We ran r2SCAN molecular dynamics on the recoil ejection of SiBr from the surface of clean Si(100)-p(2×2) buckled-dimer surface after addition of 1.7 Br atoms per nm² (recoil: 16.93 eV to whole SiBr, direction: outward normal, Si-Si bonds to surface: 3, depth of group's Si below highest atom: 2.08 Å, cell: 1.18 nm², temperature: 0 K, one trajectory) and found that its instantaneous restoring force experienced by the SiBr moiety at time 9.5 fs is 3.31 eV/Å, its instantaneous restoring force experienced by the SiBr moiety at time 19.47 fs is 4.44 eV/Å, its instantaneous restoring force experienced by the SiBr moiety at time 29.74 fs is 2.80 eV/Å, its instantaneous restoring force experienced by the SiBr moiety at time 40.39 fs is 2.06 eV/Å, its instantaneous restoring force experienced by the SiBr moiety at time 53.41 fs is 1.79 eV/Å and its instantaneous restoring force experienced by the SiBr moiety at time 65.24 fs is 1.51 eV/Å.